First-principles data

At the r2SCAN meta-GGA level, the point defect F_{i} in Ti2CN (space group I41/amd) (most stable site, F takes a site of N and pushes that atom out, F next to 6 Ti and 2 C and 1 N, one N atom moved from its own site to a site of C, host C displaced off the lattice sites) shows a closest F-Ti contact of 2.12 angstrom, a closest F-C contact of 2.40 angstrom, a closest F-N contact of 2.75 angstrom and a F–vacancy distance (vacancy on the nearest ideal N site) of 0.36 angstrom.